First-principles data

Q: What does r2SCAN give for Se8Ta5 in P-3m1?
A: The intermediate principal plasma energy normalized to the largest is 1, the solar absorptance of a flat surface is 49 %, the visible light transmission (VLT) at 10 nm film thickness is 47 %, the Q_LSP (−ε′/ε″) at 633 nm is 0.09, the R(633 nm) is 48 % and the reflectance difference between polarizations at 633 nm is 15 points.

Task: estimate the r2SCAN result for perovskite LaNiO3 in R-3c.
Answer: intermediate principal plasma energy normalized to the largest 0.97, solar absorptance of a flat surface 69 %, visible light transmission (VLT) at 200 nm film thickness 0.00 %, Q_LSP (−ε′/ε″) at 555 nm 0.00, R(555 nm) 24 % and reflectance difference between polarizations at 555 nm 2 points

Q: What does r2SCAN+rVV10 give for Ba2InO in Cmcm?
A: The intermediate principal plasma energy normalized to the largest is 0.38, the solar absorptance of a flat surface is 53 %, the visible light transmission (VLT) at 10 nm film thickness is 34 %, the Q_LSP (−ε′/ε″) at 633 nm is 0.00, the R(633 nm) is 50 % and the reflectance difference between polarizations at 633 nm is 9 points.

Task: estimate the r2SCAN result for AlMo2Nb in Fm-3m.
Answer: intermediate principal plasma energy normalized to the largest 1, solar absorptance of a flat surface 39 %, visible light transmission (VLT) at 10 nm film thickness 21 %, Q_LSP (−ε′/ε″) at 633 nm 0.00, R(633 nm) 54 % and reflectance difference between polarizations at 633 nm 0 points

Q: What does r2SCAN give for Sc5Si3N in P63/mcm (remark: only rough, in a semimetal)?
A: The intermediate principal plasma energy normalized to the largest is 1.

Task: estimate the r2SCAN+rVV10 result for Ga2NaNi in Cmcm.
Answer: intermediate principal plasma energy normalized to the largest 0.83, solar absorptance of a flat surface 36 %, visible light transmission (VLT) at 10 nm film thickness 40 %, Q_LSP (−ε′/ε″) at 633 nm 0.81, R(633 nm) 65 % and reflectance difference between polarizations at 633 nm 25 points

Task: estimate the r2SCAN result for Au3In2Lu in P-3m1.
Answer: intermediate principal plasma energy normalized to the largest 0.93, solar absorptance of a flat surface 24 %, visible light transmission (VLT) at 10 nm film thickness 20 %, Q_LSP (−ε′/ε″) at 633 nm 0.84, R(633 nm) 74 % and reflectance difference between polarizations at 633 nm 6 points

Q: What does r2SCAN give for B20 cobalt monosilicide (remark: only rough, in a semimetal)?
A: The intermediate principal plasma energy normalized to the largest is 1.